Computed values

C2 Se1 Sn4 Te1 in No. 187, at p = 3 GPa by HISS → theoretical band gap 0.00 eV
wolframite-type ScTaO4 by hybrid DFT (HSE06) → theoretical band gap 5.76 eV